r2SCAN+rVV10 run on orthorhombic Pca2₁ HfO2, clamped to the polar phase's (011) plane at +3% biaxial strain, in its own lowest orientation (remark: not checked against measurements) finished: total energy difference with respect to the Pca2_1 ferroelectric film = 0.0 meV per formula unit